Computed values

Na$_{32}$O$_{15}$ in Im$\bar{3}$m, no. 229; DFT-r2SCAN; magnetization M: 0.00 μB per atom